Simulation summary

| Crystal | Case | Method | Remark | Energy of the parent bulk crystal relative to the bulk monoclinic (P21/c) phase [meV per cation] |
|---|---|---|---|---|
| a free-standing (100) film of 4 cation layers cut from cubic (Fm-3m) HfO2 | bare | r²SCAN+rVV10 | not checked against measurements | 203.1 |
| t-ZrO<sub>2</sub> (112) slab in vacuum (P42/nmc, 8 cation layers) | orientation given for a 3.6 × 3.6 × 5.2 Å bulk cell, each surface carrying 1 adsorbed NH<sub>3</sub> per 37 Å² | one-shot HSE06 on r²SCAN+rVV10 orbitals and geometries | not checked against measurements | 96.6 |